Calculations on the reaction Rh(C2H4)2(Cp)* → Rh(C2H4)(Cp)* + C2H4* on Rh(111) precovered with 1.9 (Cp) per nm² (1.57 nm² cell) with harmonic transition-state theory on r²SCAN+rVV10//rev-vdW-DF2 (remark: the same calculation in rev-vdW-DF2 missed its lab check on clean surfaces' barriers; any barrier to entering the layer is left out; only an estimate, as no saddle converged; the slab's lower magnetic state isn't used; may be too fast, as any rise to the separated fragments isn't counted) yield a log10 of the reaction probability per collision from the gas (300 °C, if the layer doesn't block it) of -1.3. With harmonic transition-state theory on optB88-vdW//rev-vdW-DF2, we obtain for the surface reaction HI(ads) → H(ads) + I(ads) on tetragonal MoSi<sub>2</sub>(112) (Si-terminated, O precoverage 14.5 nm⁻²) (1.24 nm² cell) (remark: the same calculation in rev-vdW-DF2 missed its lab check on clean surfaces' barriers; the layer has a lower arrangement that the search missed; the surface itself rearranges; may include a further rebuilding of the surface; any barrier to entering the layer is left out) a log10 of the reaction probability per collision from the gas (300 °C, if the layer doesn't block it) of 0.0. With harmonic transition-state theory on r²SCAN+rVV10//rev-vdW-DF2, we obtain for MoO<sub>2</sub>Br<sub>2</sub>* → MoO<sub>2</sub>Br* + Br* on Mo(110) precovered with 3.6 C<sub>2</sub>H<sub>5</sub>/nm² (1.12 nm² cell) (remark: the same calculation in rev-vdW-DF2 missed its lab check on clean surfaces' barriers; the barrier may be too high, as the path starts above the reactants' lowest state; the saddle has no imaginary mode on a rigid slab; the layer rearranges into a higher form than its reference, and a lower one may exist; may be too fast, as any rise to the separated fragments isn't counted) a log10 of the reaction probability per collision from the gas (300 °C, if the layer doesn't block it) of 0.0. Calculations on the reaction Ru(EtCp)(dmpd)* → Ru(CH3C(CH)CHC(CH2)CH3)(EtCp)* + H* on Ru(0001) precovered with 5.0 O per nm² (1.59 nm² cell, dmpd: 2,4-dimethylpentadienyl) with harmonic transition-state theory on r²SCAN+rVV10//rev-vdW-DF2 (remark: the same calculation in rev-vdW-DF2 missed its lab check on clean surfaces' barriers; any barrier to entering the layer is left out; may be too fast, as any rise to the separated fragments isn't counted) yield a log10 of the reaction probability per collision from the gas (300 °C, if the layer doesn't block it) of 0.0. With harmonic transition-state theory on optB88-vdW//rev-vdW-DF2, we obtain for the Ir(111) surface step N<sub>2</sub>H<sub>4</sub>(a) → NH<sub>2</sub>NH(a) + H(a) (1.2 MeCp/nm² preadsorbed) (1.61 nm² cell) (remark: the same calculation in rev-vdW-DF2 missed its lab check on clean surfaces' barriers; any barrier to entering the layer is left out) a log10 of the reaction probability per collision from the gas (300 °C, if the layer doesn't block it) of 0.0. With harmonic transition-state theory on r²SCAN+rVV10//rev-vdW-DF2, we obtain for Al(C<sub>2</sub>H<sub>5</sub>)<sub>3</sub>* → Al(C<sub>2</sub>H<sub>5</sub>)<sub>2</sub>* + C<sub>2</sub>H<sub>5</sub>* on the Al/Ni-terminated NiAl(110) surface with 12.8 preadsorbed Al atoms/nm² (0.94 nm² cell) (remark: the same calculation in rev-vdW-DF2 missed its lab check on clean surfaces' barriers; no saddle, as the path falls straight to the products; may be too fast, as any rise to the separated fragments isn't counted) a log10 of the reaction probability per collision from the gas (300 °C) of 0.0. Calculations on the reaction Cu(hfac)2* → Cu(CF3C(O)CC(CF3)O)(hfac)* + H* on Al-terminated θ-CuAl2(001) precovered with 15.9 Al per nm² (1.83 nm² cell, hfac: hexafluoroacetylacetonate) with harmonic transition-state theory on rev-vdW-DF2 (remark: this method missed its lab check on clean surfaces' barriers; only an estimate, as no saddle converged; may be too fast, as any rise to the separated fragments isn't counted) yield a log10 of the reaction probability per collision from the gas (300 °C) of 0.0. Calculations on the reaction Ru(acac)3* → Ru(CH3C(O)CC(CH3)O)(acac)2* + H* on Al-terminated RuAl(100) precovered with 1.2 acac per nm² (1.61 nm² cell, acac: acetylacetonate) with harmonic transition-state theory on rev-vdW-DF2 (remark: this method missed its lab check on clean surfaces' barriers; the barrier may be too high, as the path starts above the reactants' lowest state; any barrier to entering the layer is left out; may be too fast, as any rise to the separated fragments isn't counted) yield a log10 of the reaction probability per collision from the gas (300 °C, if the layer doesn't block it) of 0.0. With harmonic transition-state theory on r²SCAN+rVV10//rev-vdW-DF2, we obtain for the reaction SiH4* → SiH3* + H* on Si-terminated C54-TiSi2(111) precovered with 17.6 Ti per nm² (1.36 nm² cell) (remark: the same calculation in rev-vdW-DF2 missed its lab check on clean surfaces' barriers; the program warned about an electronic state; the saddle is mainly another motion than the bond's breaking) a log10 of the reaction probability per collision from the gas (300 °C) of 0.0. Calculations on AlBr<sub>3</sub>* → AlBr<sub>2</sub>* + Br* on W(110) with harmonic transition-state theory on r²SCAN+rVV10//rev-vdW-DF2 (remark: the same calculation in rev-vdW-DF2 missed its lab check on barriers) yield a log10 of the reaction probability per collision from the gas (300 °C) of 0.0.